Computed values

[DFT-PBEsol] hydroxylated (101) face of α-cristobalite SiO₂ with 4.9 OH nm⁻² present as single silanols, band of the symmetric N-C stretch of CH3 bonded to N (mixed with the rock of CH3 bonded to N; Si-N stretch of N bonded to two C and Si; the higher in wavenumber of 2 such; one mode per cell) at the reacting site after the step Hf-O-H* + SiH(NMe2)3 → Hf-O-SiH(NMe2)2* + HNMe2 (earlier: HfCl4 binds at O-H and loses Cl as HCl, then H2O replaces the grafted group's Cl with OH, releasing HCl (three times)), 1.6 nm² surface cell (remark: such values missed their lab check in r2SCAN+rVV10; the product may have lower forms): harmonic frequency ω = 999 cm^-1
[r2SCAN+rVV10] otherwise H-covered Si(001)-2×1, band of the antisymmetric deformation of GeH3 bonded to Ge (2 modes per cell) at the reacting site after the step Ge2H6(g) → Ge2H5* + H* (at the two atoms of one dimer (bare Si and bare Si)), 2.4 nm² cell (remark: the product may have lower forms): intensity-weighted average harmonic wavenumber = 880 cm^-1, harmonic vibrational frequency upon H-to-D isotopic substitution = 625 cm^-1
[r2SCAN+rVV10] amorphous InGaZnO4 with 6.9 OH per nm², band of the bend of OH bonded to Ga (the higher in wavenumber of 2 such; one mode per cell) at the reacting site before the step O-ZrCl3* + H2O → O-ZrCl2(OH)* + HCl (earlier: ZrCl4 binds at O-H and loses Cl as HCl), 1.2 nm² cell (remark: such values missed their lab check in r2SCAN+rVV10; one small patch, and a learned potential made the glass; other bonds also changed, which the equation doesn't show): harmonic frequency ω = 1004 cm^-1, harmonic vibrational frequency upon H-to-D isotopic substitution = 742 cm^-1
[DFT-PBEsol] β-Si3N4(0001) with 6.0 NH2 and 6.0 NH per nm², band of the Si-N stretch of NH2 bonded to Si (mixed with the motion of the slab's own bonds; one mode per cell) at the reacting site before the step N-H* + SiCl4 → N-SiCl3* + HCl, 1.5 nm² cell (remark: such values missed their lab check in r2SCAN+rVV10): harmonic frequency ω = 821 cm^-1
[RPBE at r2SCAN's lattice] monoclinic HfO₂ [P2₁/c, no. 14], pair made of La at the Hf position and H at an interstitial site, charge +1, C1 symmetry, local vibrational mode: the highest of 2, mainly a stretch of O-H (remark: rough, as the stretch pulls hard on its neighbours): harmonic frequency ω = 3427 cm^-1